- Ag2CdGeSe2Te2 (Fmm2): HSE12s conduction-band effective mass 0.09 m₀
- Ga₄BNP₄ (Cm, No. 8): r2SCAN meta-GGA conduction-band effective mass 0.34 m₀
- MgGa₂SnN₄ (I4̄2m, No. 121): DFT-LDA conduction-band effective mass 0.14 m₀
- Rb2CaClI3 (Immm): MS2 conduction-band effective mass 0.38 m₀
- KLaPo₂ (P6₃/mmc, No. 194): DFT (PBEsol) conduction-band effective mass 0.53 m₀
- BaB2SiS6 (P1): DFT (PBEsol) conduction-band effective mass 0.47 m₀
- LiNbS₃ (R3c, No. 161): MS2 conduction-band effective mass 0.62 m₀
- MgPb₄SSe₄ (R3m, No. 160): HSE06 hybrid DFT conduction-band effective mass 0.67 m₀
- Sr₂RuInO₆ (Fm3̄m, No. 225): r2SCAN meta-GGA (remark: not the ground state) conduction-band effective mass 1.67 m₀
- Ga5AlP4Sb2 (Pmm2): DFT (PBEsol) conduction-band effective mass 0.11 m₀
- Mg₂PbGePAs₃ (P1, No. 1): TASK (remark: doubtful) conduction-band effective mass 0.41 m₀
- ScAl₅N₆ (P31m, No. 157): DFT (PBEsol) conduction-band effective mass 0.98 m₀
- AgAlTe₂ (P4̄m2, No. 115): DFT (PBEsol) conduction-band effective mass 0.09 m₀
- RbNa₂As (Fm3̄m, No. 225): r2SCAN meta-GGA conduction-band effective mass 0.12 m₀
- AuAlS₂ (Ibam, No. 72): r2SCAN+D3(BJ) conduction-band effective mass 0.33 m₀
- IrSbTe (Pca2₁, No. 29): r2SCAN meta-GGA conduction-band effective mass 0.68 m₀